Computed values

α-quartz silica (P3221), complex of O-site C and Si-site Zr (CO–ZrSi), charge +2, C1 symmetry, atom: the defect's C, with 1 O, 1 Si and 1 Zr as neighbours | r2SCAN | largest eigenvalue of the on-site force-constant matrix (all other atoms held fixed) 69.3 eV/Å² | middle eigenvalue of the on-site force-constant matrix with all other atoms held fixed 15.9 eV/Å² | on-site force constant along the softest direction (all other atoms fixed) 8.58 eV/Å²
4H-SiC (P63mc), P on C's site next to interstitial C, 4H polytype, charge -1, C1 symmetry, atom: the defect's C, with 1 C and 3 Si as neighbours | r2SCAN | largest eigenvalue of the on-site force-constant matrix (all other atoms held fixed) 59.6 eV/Å² | middle eigenvalue of the on-site force-constant matrix with all other atoms held fixed 26.3 eV/Å² | on-site force constant along the softest direction (all other atoms fixed) 6.87 eV/Å²
silicon (Si), complex of a substitutional Ga dopant and interstitial C (Ga_Si–C_i), charge 0, C2v symmetry, atom: the defect's C, with 2 Si and 1 Ga as neighbours | r2SCAN | largest eigenvalue of the on-site force-constant matrix (all other atoms held fixed) 33.1 eV/Å² | middle eigenvalue of the on-site force-constant matrix with all other atoms held fixed 17.3 eV/Å² | on-site force constant along the softest direction (all other atoms fixed) 3.25 eV/Å²
monoclinic HfO2 (P21/c), C on O's site next to Ca on Hf's site, charge -1, at a 3-fold site of O, C1 symmetry, atom: the defect's C, with 1 O and 2 Hf as neighbours | r2SCAN | largest eigenvalue of the on-site force-constant matrix (all other atoms held fixed) 28.5 eV/Å² | middle eigenvalue of the on-site force-constant matrix with all other atoms held fixed 13.2 eV/Å² | on-site force constant along the softest direction (all other atoms fixed) 6.29 eV/Å²